Computed values

DFT-PBEsol predicts that Na4SiCS6 (#5) has a ΔE_f of -0.7 eV per atom. DFT-PBEsol gives TiNb4Ru5 (P4/mmm) a ΔE_f of -0.3 eV per atom. DFT-PBEsol predicts that GeSn2N4 (#11) (remark: doubtful) has a ΔE_f of 0.1 eV per atom. DFT-PBEsol predicts that ScCu2InO4 (#164) has a ΔE_f of -1.8 eV per atom. BLYP predicts that VAlN (#129) (remark: doubtful: it includes the strain energy of another functional's geometry) has a ΔE_f of -0.7 eV per atom. DFT-r2SCAN gives WVS4 (P-6m2) (remark: doubtful: it includes the strain energy of another functional's geometry) a ΔE_f of -1.0 eV per atom. DFT-r2SCAN predicts that In2Al2P3As (#160) has a ΔE_f of -0.5 eV per atom. DFT-PBE gives Ge3Si2C7 (Cm) a ΔE_f of 0.7 eV per atom. rev-vdW-DF2 gives Nb2SSe2Te (#156) (P3m1 site ordering, fraction of unlike pairs = 27%) a ΔE_f of -0.8 eV per atom. DFT-PBE gives PrLaAl2Si2 (Imm2) a ΔE_f of -0.7 eV per atom. SevenNet-0 (machine-learned potential) gives AlNbO4 (#4) a ΔE_f of -2.6 eV per atom. DFT-r2SCAN gives ScTaAl2As2 (#22) (remark: doubtful: it includes the strain energy of another functional's geometry) a ΔE_f of -0.4 eV per atom. DFT (LDA) gives Mo2Se3Te (#156) (remark: doubtful: it includes the strain energy of another functional's geometry) a ΔE_f of -0.6 eV per atom. DFT-PBE predicts that In3AsSb2 (#119) has a ΔE_f of -0.1 eV per atom. SCAN predicts that Pt2Ru2GeSi3 (#6) (remark: doubtful: it includes the strain energy of another functional's geometry) has a ΔE_f of -0.7 eV per atom. DFT (LDA) gives Y6GaC2Pb (P4/mmm) a ΔE_f of -0.6 eV per atom. AM05 gives L21 Ru2FeSn a ΔE_f of 0.0 eV per atom. DFT (LDA) predicts that Mo4S3Se5 (P3m1) (P3m1 order with 25% unlike pairs) (remark: doubtful: it includes the strain energy of another functional's geometry) has a ΔE_f of -0.9 eV per atom. SevenNet-l3i5 (machine-learned potential) gives CuGaSiO4 (#9) (remark: doubtful: it relaxed to a cell whose proportions differ from the given one's by over 8%) a ΔE_f of -1.7 eV per atom. SevenNet-l3i5 (machine-learned potential) gives a 2D sheet of In2PbGeI2 a ΔE_f of -0.3 eV per atom. PET-OMat-S (machine-learned potential) gives ZrPtGe (#216) a ΔE_f of -1.0 eV per atom. PET-OMAD-S (machine-learned potential) predicts that Zr3Nb3C4 (#156) has a ΔE_f of -0.6 eV per atom. DFT-PBE gives Ta2MoN3 (#187) (remark: doubtful: it includes the strain energy of another functional's geometry) a ΔE_f of -0.8 eV per atom. DFT-PBEsol predicts that TiIrSi2 (#123) has a ΔE_f of -0.6 eV per atom.